Simulation summary

- tetragonal Pd6AgGe (P4/mmm): r2SCAN states at the Fermi level 0.62 per eV per atom
- orthorhombic Y2IrSb (Amm2): r2SCAN states at the Fermi level 0.34 per eV per atom
- cubic TiCoPtGa (F-43m): r2SCAN states at the Fermi level 0.18 per eV per atom
- hexagonal zirconium(IV) telluride (ZrTe2) (P63mc): r2SCAN+rVV10 states at the Fermi level 0.22 per eV per atom
- rhombohedral K3CeU3Se8 (R-3m): r2SCAN+rVV10 states at the Fermi level 0.32 per eV per atom
- CaRh2As2 (I4/mmm): r2SCAN states at the Fermi level 0.53 per eV per atom
- MnRhGa2 (P4/mmm): r2SCAN states at the Fermi level 0.37 per eV per atom
- HfNb2Al (P21/m): r2SCAN states at the Fermi level 0.79 per eV per atom
- Ca2Cu4Ga3Sn (P-4m2): r2SCAN states at the Fermi level 0.37 per eV per atom
- Hf3Pt4Zn2 (C2/m): r2SCAN states at the Fermi level 0.50 per eV per atom
- LaPd4Sb2 (P42/mnm): r2SCAN states at the Fermi level 0.51 per eV per atom
- triclinic La6CoIn2N (P-1): r2SCAN states at the Fermi level 0.53 per eV per atom